| Crystal | Case | Functional | Remark | Result |
|---|---|---|---|---|
| HF-mediated Ge–Si bond scission in the SiGe model cluster GeF₃-SiH₃ in water | 1 M etchant, 3 more waters treated explicitly, associative channel | LC-ωPBE-D3(BJ)/SMD//B3LYP-D4 | this method missed its lab check; the change with temperature is unreliable; ωB97M-V's barriers for Ge and SiGe are far above those from measured etch rates | decadic logarithm of the Eyring–Polanyi rate per bond in s⁻¹ at 80 °C with etchant at 1 mol dm⁻³ -15.9 |
| aqueous-phase Si–C bond cleavage by H2O in a SiF₃-CH₃ cluster model of low-k organosilicate glass | pure water, 2 explicit water molecules added, via the associative pathway | PBE0-D3(BJ)/SMD//B3LYP-D4 | this method missed its lab check; the change with temperature is unreliable | decadic logarithm of the Eyring–Polanyi rate per bond in s⁻¹ at 80 °C in neat water -10.9; decadic logarithm of the Eyring–Polanyi rate per bond in s⁻¹ at 160 °C in neat water -8.2 |
| aqueous-phase reaction of HF₂⁻ with Si(SiH₃)₂(OH)-SiH₃ (Si cluster model) that breaks the Si-Si bond | 1 M etchant, 2 more waters treated explicitly, associative channel | PBE0-D3(BJ)/SMD//B3LYP-D4 | this method missed its lab check; the change with temperature is unreliable | decadic logarithm of the Eyring–Polanyi rate per bond in s⁻¹ at 80 °C with etchant at 1 mol dm⁻³ -0.4 |
| reaction of HF₂⁻ with the SiGe oxide model cluster SiF₃-OGe(OH)₃ in water that breaks the Si–O bond | 1 M etchant, 3 more waters treated explicitly, associative channel | PBE0-D3(BJ)/SMD//B3LYP-D4 | this method missed its lab check; the change with temperature is unreliable | decadic logarithm of the Eyring–Polanyi rate per bond in s⁻¹ at 80 °C with etchant at 1 mol dm⁻³ 7.9 |